When interstitial Li in SrCaGe in Pnma is calculated with the study of a defect (r²SCAN+rVV10, against HSE06's band edges), the mid-gap defect formation energy in the most favourable chemical-potential limit is 0.71 eV and the ΔEf of the interstitial (EF at mid-gap, μ of the pure element) is 0.71 eV. We ran r²SCAN on Pt5SiSb in P4/mmm and found that its K0 is 211 GPa. We ran r²SCAN on Lu17Al6TaO36 in P1 and found that its crystallographic density Dx is 8.77 g/cm3, its energy relative to the most stable decomposition products is 74 meV/atom and its E_coh is 7.04 eV per atom. We ran r²SCAN+D4 on 1T-SiTe2 and found that its interlayer slip barrier per unit area is 1.74 meV Å⁻² and its barrier height for layer gliding (at the higher-barrier gap where there are two) is 1.74 meV Å⁻². We ran r²SCAN+rVV10 on chalcopyrite AgInSe2 in No. 122 and found that its magnetic moment per atom is 0.0 Bohr magnetons per atom. When Er4IP3 in No. 194 is calculated with r²SCAN, the ΔHf is -1.7 eV per atom. When wolframite-type NiO4W is calculated with r²SCAN+U, the particle elongation (Gibbs–Wulff construction) is 1.13, the degree of flatness of the equilibrium particle shape is 1.25, the relative area of the most exposed facet family in the Wulff construction is 25 %, the average surface energy of the equilibrium crystal shape is 0.94 J/m^2, the formation energy of a 5-nanometer particle is -1.858 eV per atom and the sphericity of the Wulff shape is 0.92. We ran r²SCAN on a V_N (q = 0) center in GeN2OZn2 in No. 186 (N-rich limit) and found that its formation enthalpy is 3.1 eV. We ran r²SCAN on the (110) surface of Cu2MgO3 in Pmmn and found that its r2SCAN-calculated energy of nondissociative adsorption of H2 is -0.11 eV. We ran HSE06, as a correction to r²SCAN+rVV10 on the (010) surface plane of MgS2Zn in No. 33 and found that its IP (HSE06, most stable facet) is 7.01 eV and its E_vac − EC (HSE06) is 2.93 eV. When a neutral Se vacancy in Tl2Cd5Se8 in I-4m2 (Se-rich) is calculated with r²SCAN+rVV10, the formation enthalpy is 1.5 eV. When the (001) surface plane of Ba5O6Y in No. 12 is calculated with r²SCAN (remark: on (001), next to Ba and O), the activation barrier Ea for dissociative adsorption of H2(g) calculated with the r2SCAN functional is 0.224 eV, the DFT-r2SCAN energy of side-by-side H2 dissociation products is -0.22 eV and the transition-state energy ETS for dissociative adsorption of H2 (r²SCAN) is 0.22 eV.